Simulation summary

* silylated SiO₂ (α-cristobalite, (101) face) with 2.4 –OSi(CH₃)₃ and 2.4 residual OH per nm², surface C atom (bonded to 3 H, and to F of the adsorbate; 1.5 Å above the adsorbate-free surface's top heavy atom) beside reacted ClF3 (split into CH3Cl (with CH3 from the slab, with no bond to the surface), CH3F (with CH3 from the slab, with no bond to the surface) and 2 × F (on Si)), 0.61 nm⁻² coverage: HSE06 ΔSCF on r²SCAN+rVV10 geometries (remark: its lab check passed, but had no case like this; one of several forms of this termination; other products may be lower) C 1s binding energy (referenced to the vacuum level of the adsorbate-free surface, calibrated to one measured line) 292.12 eV